Calculated properties

Ti2TaNbGe2 in P-4m2
functional: r2SCAN
D<sub>calc</sub>: 8.366 g/cc
average nearest-neighbour interatomic distance: 2.624 Å
lattice parameter a: 3.763 Å
c-axis lattice parameter: 7.218 Å
average Ti-site bond length (5 nearest neighbors): 2.700 Å

monoclinic Sr<sub>2</sub>ThLi<sub>2</sub>S<sub>5</sub> in #12
functional: HSE06
D<sub>calc</sub>: 4.169 g/cc
average nearest-neighbour interatomic distance: 2.648 Å
lattice parameter a: 13.45 Å
b-axis length: 4.065 Å
c-axis lattice parameter: 9.936 Å
conventional unit cell angle β: 121.5 degrees